- Zn2SiO4 [R-3], Au substituting for Zn (site 1 of 2), 1 in 12: r²SCAN+D3(BJ) net spin magnetisation per cell 1 Bohr magnetons, largest single-site spin moment (m$_{max}$) 0.363 Bohr magnetons
- Na3LaCl6 [R-3]: N12 calculated widest DOS gap near the Fermi level E$_{F}$ 3.599 eV, calculated ε(lowest unoccupied) − ε(highest occupied) 3.599 eV
- In$_{6}$N$_{2}$P$_{3}$Sb [Pm, no. 6], Te replacing P (site 2 of 3), 1 of 6 replaced: v2-sregTM electronic density of states near the Fermi level (within about 0.4 eV) 0.154 states/eV per atom
- SnGeS$_{3}$ [P2$_{1}$/c, no. 14]: r²SCAN+rVV10 E$_{form}$ -0.51 eV/atom
- indium aluminum oxide InAlO$_{3}$, slab cut parallel to the (100) plane, thickness ≈ 10 Å, indices referred to the ordered cell, S substituted for the outermost O: HISS electron affinity (EA) 4.33 eV
- La-Ir-Ni compound LaIrNi$_{2}$ [R3m, no. 160]: HISS+SOC electronic density of states near the Fermi level (within about 0.2 eV) 0.361 states/eV per atom, average electron speed at the Fermi level 5.445 10⁵ m/s
- chromium manganese iridium silicide CrMnIrSi, slab cut parallel to the (110) plane, ≈8 Å thick, Cr → Ti substitution at the outermost Cr sites: DFT-PBEsol (remark: doubtful) mean distance to the closest neighbouring atom 2.477 Å, thickness t measured between outermost atomic centres 6.546 Å, d$_{NN}$ between a substituted site and the rest of the film 2.567 Å
- CmO$_{2}$ [Fm$\bar{3}$m, no. 225], In replacing Cm, 1 of 8 replaced: DFT-PBEsol energy of substitution 5.73 eV
- platinum gallium silicide Pt$_{4}$GaSi [P4/mmm, no. 123], Cu replacing Ga, 1 of 4 replaced: DFT-PBEsol energy of substitution 1.83 eV
- MgPSe$_{3}$, S replacing Se in a sheet, 1 of 24 replaced: DFT-HSE06 electron affinity (EA) 3.52 eV
- In$_{2}$BiSbTe$_{4}$ [P2/m, no. 10], neutral Te vacancy (next to 1 Bi, 3 In and 2 Sb), 32-atom supercell, elemental reference states: DFT-r2SCAN (remark: doubtful) formation energy E$_{f}$ 0.75 eV
- ordered Zr$_{0.6}$Ti$_{0.4}$S$_{2}$ [C2/m, no. 12], two-dimensional (2D) nanosheet, thickness of 2 layers: HSE06+D3(BJ) calculated band gap 1.38 eV